Calculated properties

crystal; space group; functional; formation energy [eV/atom]
CsRbSc2O4; P-6m2; r²SCAN; -2.9